Simulation summary

A (110) film of Nb2IrPd (about 8 Å thick, with Ta for the outermost Nb) was studied in GGA-PBEsol, where its work function equals 4.43 eV.
Within HISS, a (110) thin film of CdZnS2 (~10 Å thick ({21-30} of the parent hexagonal lattice)) is found to have an ionization potential of 6.92 eV.
A neutral Se-on-Te antisite (site 1 of 2) in Nb2SSeTe2 in P3m1 (24-atom cell) was studied in DFT-LDA (remark: doubtful: the cells may differ in a second way, such as a distortion that only some of them made, so their differences needn't come from the stated change), where its mean density of states in a window of roughly ±0.4 eV centred on EF equals 0.678 states/eV per atom.
A Ga_B center in w-boron nitride (1/36 substitution) was studied in HSE06 hybrid DFT, where its substitution energy equals 4.84 eV.
Within GGA-PBEsol, CaLaAl2Si2 in C2/m is found to have a calculated band gap of 0.00 eV.
InAl2Ga2BP6 in Cm was studied in HSE06 hybrid DFT, where its formation energy per atom equals -0.38 eV atom⁻¹.
Within r2SCAN meta-GGA, a neutral V_N center (site 2 of 5) in GaAl3N4 in P-1, triclinic (periodic cell with 32 atoms) is found to have a mean outward NN displacement Δr around the defect of -0.005 Å and a maximum host-atom displacement of 0.022 Å.
Within r2SCAN meta-GGA, a Sc_Pt center (site 1 of 2) in Ni3Ti-type TiPt3 (1/24 substitution) is found to have an a-axis lattice constant of 5.559 Å, a lattice parameter c of 9.110 Å, a mean dopant-site bond length (CN = 12) of 2.807 Å and a lattice volume change on a per-atom basis of 0.941 %.
A Ge_C center (site 4 of 8) in Ta4MoSi3C8 in P3m1, trigonal (1/24 substitution) was studied in HSE12s, where its mean density of states in a window of roughly ±0.4 eV centred on EF equals 0.294 states/eV per atom.
ScAuAg in I4mm, tetragonal was studied in GGA-PBEsol, where its calculated band gap equals 0.00 eV.
Within HISS, the (110) surface of RuFeP4 in P2/m (9.7 Å film) (remark: doubtful: it includes the strain energy of another functional's geometry) is found to have a surface energy σ of 2.04 J m-2.
Within r²SCAN+rVV10, a Na_Cr center in cubic Laves phase TaCr2 (1/16 substitution) is found to have a mean density of states in a window of roughly ±0.4 eV centred on EF of 0.723 states/eV per atom.